First-principles data

Within rev-vdW-DF2 with HSE06 band edges, the Pd_Bi defect in α-Bi₂Te₃ (using elemental reference phases for the atomic chemical potentials) (remark: not checked against measurements) is found to have a formation energy with Fermi level in mid gap of 0.96 eV and a most stable charge with Fermi level in mid gap of 0.00 e.
The band of the O-H stretch of weakly hydrogen-bonded OH bonded to Si (2 modes per cell) at the reacting site before the step O-SiMe3* + [AlMe2(OiPr)]2 → O-Al2Me3(OiPr)2* + SiMe4 (earlier: SiMe3(NMe2) binds at O-H and loses NMe2 as HNMe2) on low-cristobalite SiO₂(101) (single-silanol coverage: 4.9 nm⁻²) (lateral cell size 1.6 nm²) was studied in r2SCAN+rVV10 (remark: not checked against measurements), where its infrared intensity (per cell, field normal to the surface) equals 4.1 km/mol.